First-principles data

* Sr3Rh2O7 [I4/mmm]: DFT (r2SCAN) density 6.16 g/cm³, energy above competing phases 36 meV/atom, cohesive energy 5.04 eV/atom, states at Fermi level 0.39 per eV per atom
* TaTlSe3 [Pnma, #62]: r2SCAN+rVV10 density 8.05 g/cm³, energy above competing phases -12 meV/atom, cohesive energy 4.52 eV/atom
* RuMnBr6 [R-3, #148]: r2SCAN+U+rVV10 density 5.19 g/cm³, energy above competing phases 60 meV/atom, states at Fermi level 0.56 per eV per atom
* TlFeS2O8 [R-3, #148]: DFT (r2SCAN) density 4.48 g/cm³, energy above competing phases -29 meV/atom, cohesive energy 4.45 eV/atom
* U9Si2C8 [I4/mmm, #139]: DFT-PBE density 12.91 g/cm³, energy above competing phases 20 meV/atom, cohesive energy 6.92 eV/atom, states at Fermi level 1.67 per eV per atom
* L12 Pt3Pb [Pm-3m]: DFT (r2SCAN) density 19.19 g/cm³, energy above competing phases 35 meV/atom, cohesive energy 5.08 eV/atom, states at Fermi level 0.29 per eV per atom
* brannerite-type V2CdO6: DFT (r2SCAN) density 4.80 g/cm³, energy above competing phases -15 meV/atom, cohesive energy 5.35 eV/atom; vs experiment: density = 4280 kg/m³
* FeCaSbBr7 [P-1, #2]: r2SCAN+rVV10 density 4.08 g/cm³, energy above competing phases 52 meV/atom, cohesive energy 3.14 eV/atom
* Cu5Tl2O8 [Immm, #71]: DFT (r2SCAN) density 6.70 g/cm³, energy above competing phases 122 meV/atom, cohesive energy 3.73 eV/atom
* MnNa2TeO6 [P-31c, #163]: DFT-PBE density 4.33 g/cm³, energy above competing phases -56 meV/atom, cohesive energy 4.26 eV/atom
* Pd4Os3Re5 [P3m1, #156]: DFT (r2SCAN) density 18.37 g/cm³, energy above competing phases 35 meV/atom, cohesive energy 6.56 eV/atom, states at Fermi level 0.90 per eV per atom
* ScNbO4 [Pnc2]: r2SCAN+U density 4.78 g/cm³, energy above competing phases 14 meV/atom